{"formula": "C16H12N8Se2", "sg": "P-1", "case": "at 1.5 GPa", "xc": "HSE06+D3", "longest distance from H to its first shell of neighbours [Å]": 1.083, "change in volume [%]": -9.349}
{"formula": "Co₂FeHf₃", "sg": "No. 164", "xc": "TASK", "density of states within about 0.4 eV of the Fermi level [states/eV per atom]": 0.412, "spin polarisation near the Fermi level [%]": 34.74, "largest spin moment on one atom [μB]": 1.573}
{"formula": "Cd₄Mg₃Se₇", "sg": "No. 160", "case": "keeping the Mg₃Zn₄Se₇ lattice", "xc": "HLE16", "calculated smallest direct gap [eV]": 2.511}
{"formula": "Hf4WN4", "sg": "I4/m", "xc": "MACE-MPA-0 (machine-learned potential)", "lowest optical phonon at the zone centre (negative if imaginary) [cm⁻¹]": 46.87}